Computed values

crystal; space group; functional; remark; mixing energy relative to ZnGeO₃ and ZnSiO₃ in the R3c structure [meV per atom]
ordered ZnSi₀.₂₅Ge₀.₇₅O₃; R3, no. 146; SCAN+rVV10; doubtful: it includes the strain energy of another functional's geometry; 5.995